Computed values

## rhombohedral K2NaYI6 (space group #146)
r2SCAN+rVV10 results
formation energy per atom: -1.60 eV/atom

## cubic K2NaIrO6 (space group #225)
r2SCAN meta-GGA results
electron density-of-states effective mass: 2.8 m₀
N_C (300 K): 1.2e+20 cm^-3
energy separation to the next conduction band: 0.55 eV
hole eff. mass: 3.7 m₀
density of states effective mass of holes: 12 m₀
effective density of states in the valence band at room temperature: 1.1e+21 cm^-3

## triclinic Cs3Ag2HP4O14 (space group #2)
HSE06 hybrid DFT results
theoretical min. direct gap: 2.41 eV

## cubic ZrS2 (space group #227)
r2SCAN meta-GGA results
magnitude of the S quadrupole coupling constant: 1.73 MHz
highest pure quadrupole resonance frequency of sulfur: 0.864 MHz